DFT results

| Formula | Space group | System | Method | Remark | Total magnetic moment per cell [μ_B] | Highest spin moment of any atom [μ_B] |
|---|---|---|---|---|---|---|
| trigonal TlMnSbI6 | P312 | neutral hydrogen interstitial, supercell of 27 atoms | r2SCAN | - | 14 | 4.626 |
| delafossite CuAlO2 | R-3m | iron replacing copper, 25% Fe doping | r²SCAN+rVV10 | - | 3 | 2.776 |
| triclinic ordered CuIn0.5Al0.5SSe | P1 | titanium replacing indium, 1-in-4 replacement | r2SCAN | - | 1 | 0.907 |
| fluorite UO2 | - | hydrogen replacing oxygen, 1-in-16 replacement | HSE06 | - | 17 | 1.803 |
| monoclinic MgLu2TiO6 | P21/c | neutral lithium interstitial, supercell of 40 atoms | TASK | - | 1 | 0.675 |
| Si11C | Pmm2 | neutral Si vacancy (site 7 of 7), 48-atom cell | r2SCAN | doubtful: the moment doesn't fit the electron count, so bands are partly filled on this k-mesh | 1.778 | 0.368 |
| tetragonal ordered Hg0.2Zn0.8S | I-4 | neutral hydrogen interstitial, supercell of 30 atoms | TM | - | 0.926 | 0.212 |
| monoclinic Mg2Cd4S5Se | Cm | manganese replacing cadmium (site 2 of 4), 1-in-12 replacement | r2SCAN | - | 5 | 4.394 |